formula, case, theory, result
β-carborundum, "carbon-vacancy pair (C_Si–V_Si), 3C polytype, charge state -1, S = 3/2, approximately Cs symmetry", PBEsol on HSE06 geometries, net unpaired spin on all carbon atoms combined 2.78 electrons; net unpaired spin on all silicon atoms combined 0.22 electrons
diamond (carbon), "tin-vacancy pair (Sn_C–V_C), charge state 0, total spin 1, approximate point group D3d", HSE, net unpaired spin on all carbon atoms combined 2.00 electrons; net unpaired spin on all tin atoms combined 0.00 electrons